{"formula": "Rb2SiS3", "sg": "C2/m", "case": "Ge substituting for Si, 1 in 6", "xc": "PBE0", "computed maximum gap around the Fermi energy [eV]": 4.466, "computed energy gap between occupied and unoccupied states [eV]": 4.466}
{"formula": "Bi₂Hg", "sg": "P3̄m1", "case": "(101̄0) face, 15.6-Å-thick slab", "xc": "hybrid DFT (HSE06)", "average DOS within approximately ±0.2 eV of the Fermi level [states/eV per atom]": 0.399}
{"formula": "CdNa₂SiSe₄", "sg": "I4̄", "xc": "HSEsol", "computed energy band gap [eV]": 2.90}
{"formula": "rock-salt HgTe", "sg": "Fm-3m", "xc": "SCAN", "average DOS within approximately ±0.4 eV of the Fermi level [states/eV per atom]": 0.536}
{"formula": "InAl₃Rh₂Ir₂Fe₄Hf₄", "sg": "Fmm2", "xc": "DFT-PBEsol", "average DOS within approximately ±0.4 eV of the Fermi level [states/eV per atom]": 0.307, "enthalpy of mixing ΔH_mix from the P4̄m2 end members Hf₂Fe₂IrRhAl₂ and Hf₂Fe₂IrRhIn₂ [meV atom⁻¹]": 4.221}
{"formula": "CrRh4", "sg": "I4/m", "xc": "SevenNet-l3i5 (machine-learned potential)", "shear modulus (VRH average) [GPa]": 88.08, "Young's modulus (Voigt–Reuss–Hill average) [GPa]": 238.5, "elastic stiffness coefficient c11 [GPa]": 368.7, "elastic stiffness coefficient c12 [GPa]": 200.4, "elastic stiffness coefficient c13 [GPa]": 249.9, "elastic stiffness coefficient c33 [GPa]": 309.6}
{"formula": "In2GaAlSb4", "sg": "P-4m2", "xc": "DFT (r2SCAN)", "unit-cell edge length a [Å]": 4.492, "lattice constant c [Å]": 25.43}
{"formula": "Sn₃Pb₃Te₂Se₄", "sg": "Cm", "xc": "MACE-MPA-0 (machine-learned potential)", "volume per atom [Å³/atom]": 31.1}